formula, symmetry, case, theory, remark, result
ZrPtS4, P2/m, -, r²SCAN, -, directionally averaged hole effective mass (harmonic mean) 0.575 m_e
ScGa2AlN4, P-42m, -, GGA-PBEsol, -, directionally averaged hole effective mass (harmonic mean) 1.657 m_e
3R-MoSSe, R3m, "-3% biaxial strain in the (0001) plane, other dimensions held", GFN1-xTB (tight binding), doubtful: it relaxed to a cell whose proportions differ from the given one's by over 8%, E(ε) − E(0) 19.10 meV per atom; mean biaxial stress (tension positive) -5.830 GPa
α-CsSO2F, Pnma, -2% biaxial strain in the (001) plane, WC, -, calculated energy gap 4.59 eV